{"formula": "In2BiSe", "sg": "P-3m1", "case": "(11-21) surface", "xc": "r2SCAN+rVV10", "WF [eV]": 4.40}